First-principles data

Compound & Case & Functional & Remark & Result \\
\hline
methylated amorphous SiO$_{2}$ with 2.8 Si-CH$_{3}$/nm² and 1.4 OH/nm² (model of SiOCH) & reaction O-H* + Ru(EtCp)2 → O-Ru(EtCp)* + EtCpH (Ru(EtCp)2 = bis(ethylcyclopentadienyl)ruthenium) at a full inhibitor layer of (dimethylamino)dimethyl(3,3,3-trifluoropropyl)silane (bound by SiMe2(C2H4CF3)(NMe2) + H* → SiC5H10F3* + C2H7N; 0.7 per nm²), 1.45 nm² cell, gas at 10 Pa & transition-state theory on optB88-vdW//r²SCAN+rVV10 & not checked against measurements; an unconfirmed saddle; includes a rearrangement of the surface; one patch of a glass that a learned potential made; the slab may have a lower form; with estimated vibrations & Arrhenius activation energy referenced to the adsorbed state at 250 °C 2.35 eV; log10(k/s⁻¹) from the adsorbed state at 250 °C -9.5; log10 of the back-reaction rate constant in s⁻¹ at 250 °C 6.4; log10 of the reaction probability per impingement at T = 250 °C -20.1 \\
clean Ru(0001) & reaction TaCl5 → TaCl4* + Cl*, 1.01 nm² cell, gas at 10 Pa & transition-state theory on rev-vdW-DF2//r²SCAN+rVV10 & this method missed its lab check on sticking probabilities & Arrhenius activation energy referenced to the adsorbed state at 250 °C 0.13 eV; log10(k/s⁻¹) from the adsorbed state at 250 °C 11.3; log10 of the back-reaction rate constant in s⁻¹ at 250 °C 5.2; log10 of the reaction probability per impingement at T = 250 °C 0.0 \\
amorphous Si3N4 with 4.3 NH2 and 4.3 NH per nm² & reaction N-H* + MoO2Cl2 → N-MoO2Cl* + HCl at a full inhibitor layer of hexafluoroacetylacetone (enol) (bound by Hhfac + NH2* → C5HO2F6* + NH3; 1.7 per nm²), 1.16 nm² cell, gas at 10 Pa & transition-state theory on optB88-vdW//r²SCAN+rVV10 & not checked against measurements; its edge-sharing tetrahedra may be unusually reactive; one patch of a glass that a learned potential made; the slab has a lower form; with estimated vibrations & Arrhenius activation energy referenced to the adsorbed state at 400 °C 0.93 eV; log10(k/s⁻¹) from the adsorbed state at 400 °C 4.5; log10 of the back-reaction rate constant in s⁻¹ at 400 °C 10.1; log10 of the reaction probability per impingement at T = 400 °C -9.1 \\